{"formula": "Al2PAs", "sg": "P-3m1, trigonal", "xc": "HSE06 hybrid DFT", "computed band gap [eV]": 0.0}
{"formula": "Ag2CdSiSe4", "sg": "Pmn2_1, orthorhombic", "xc": "evGW0@PBEsol", "computed band gap [eV]": 1.2}
{"formula": "Fe2Co3Ga", "sg": "C2/m", "xc": "HSE06 hybrid DFT", "computed band gap [eV]": 0.0}
{"formula": "Li8ZrSnO8", "sg": "Amm2, orthorhombic", "xc": "RS-DDH", "computed band gap [eV]": 6.2}